Calculated properties

crystal & case & theory & mean Ti-O bond length [Å] & mean Ti-N bond length [Å] & shortest intermolecular O-H contact [Å] & shortest intermolecular H-H contact [Å] & shortest intermolecular C-H contact [Å] & shortest intermolecular Ti-C contact [Å] \\
\hline
solid Ti(C4H9O)(C6H6NO)2(OiPr) (C4H9O has SMILES CC(C)C[O-], C6H6NO has SMILES [O-]Cc1ccccn1) & P21/c phase, molecular solid, 4 formula units in each primitive cell & rev-vdW-DF2 & 1.892 & 2.268 & 2.25 & 2.02 & 2.76 & 4.28 \\